DFT results

1. LiNdS₂ (space group P2₁/c, #14), neutral S monovacancy, μ_S at the S-rich limit: r2SCAN+rVV10 E_f 4.60 eV
2. Cu₃GeTe₄ (space group I4̄2m, #121), neutral Te monovacancy, μ_Te at the Te-rich limit: r2SCAN+rVV10 E_f 2.16 eV
3. AgSbS (space group Pnma, #62), neutral Ag monovacancy, μ_Ag at the Ag-rich limit: r²SCAN E_f 0.34 eV
4. ScPd₂Sb (space group Fm3̄m, #225), neutral Pd monovacancy, μ_Pd at the Pd-rich limit: r²SCAN E_f 0.21 eV
5. Li2TiSiO5 (space group P4/nmm), neutral O vacancy, O-rich: r²SCAN E_f 6.27 eV
6. Cu₂Au₅Al (space group Pbam, #55), neutral Cu monovacancy, μ_Cu at the Cu-rich limit: r²SCAN E_f 0.34 eV
7. LiBiMgO₄ (space group Imma, #74), neutral Bi monovacancy, μ_Bi at the Bi-rich limit: r²SCAN E_f 6.95 eV
8. Pb4Bi2Te7 (space group R-3m), neutral Te vacancy, Te-rich: r2SCAN+rVV10 E_f 1.94 eV
9. Zn₄TeSe₃ (space group R3m, #160), neutral Zn monovacancy, μ_Zn at the Zn-rich limit: r2SCAN+rVV10 E_f 1.73 eV
10. Li₂ZnBr₄ (space group Pnma, #62), neutral Zn monovacancy, μ_Zn at the Zn-rich limit: r2SCAN+rVV10 E_f 4.61 eV
11. Sc₆GeTe₅ (space group C2/m, #12), neutral Te monovacancy, μ_Te at the Te-rich limit: r²SCAN E_f 3.91 eV
12. RhAsS (space group P2₁3, #198), neutral As monovacancy, μ_As at the As-rich limit: r²SCAN E_f 3.82 eV